Simulation summary

Q: What does HSE06 give for Al_Ga accompanied by added F near the interface of an a-SiO2 layer on a-InGaZnO4 (model #2) (at a depth of 4.1 Å in amorphous InGaZnO4 from interface 1) (remark: one site in one model; includes a wider rearrangement of the stack; this method missed its lab check)?
A: The ε(+1/-1) − E_VBM, a-InGaZnO4 is 1.18 eV.

Task: estimate the r2SCAN result for an O vacancy with added 2 H near the interface of amorphous Al2O3 on amorphous InGaZnO4 (5.1 Å into the amorphous Al2O3 from interface 2) (remark: one site in one model; one charge is only metastable; the passivant doesn't stay bonded at the defect; includes a wider rearrangement of the stack; an unsure charge correction; the same calculation in HSE06 missed its lab check).
Answer: ε(+4/+2) − E_VBM, a-InGaZnO4 1.89 eV

Q: What does TASK give for an O vacancy near the interface of amorphous HfO2 on amorphous InGaZnO4 (1.0 Å into the amorphous InGaZnO4 from interface 1) (remark: one site in one model; one charge is only metastable; includes a wider rearrangement of the stack; a lower structure may be missing; the same calculation in HSE06 missed its lab check)?
A: The ε(+2/+1) − E_VBM, a-InGaZnO4 is 3.79 eV.